Calculated properties

crystal & space group & system & method & remark & result \\
\hline
WCo2Ni & P4/mmm & - & SevenNet-0 (machine-learned potential) & without LO-TO splitting & top zone-centre optical mode 242 cm⁻¹ \\
CoNi2Si4 & R-3m & on the lattice of PtNi2Si4 & PBEsol & - & elastic modulus C33 269.5 GPa; elastic modulus C44 86.42 GPa; Poisson's ratio (Hill) 0.293; aggregate compressional wave velocity V_P 6.441 km/s; shear sound speed (polycrystalline) 3.487 km/s; θ_D^el 486.6 K \\
Hf2CrMoN2 & Amm2 & - & HSE06 & - & density of states within about 0.2 eV of the Fermi energy 0.288 states/eV per atom; largest atomic spin magnetic moment 2.836 Bohr magnetons \\
HfZr2N & Cmc21 & -1.5% biaxial strain in the (010) plane & LDA & - & density of states within about 0.2 eV of the Fermi energy 0.682 states/eV per atom \\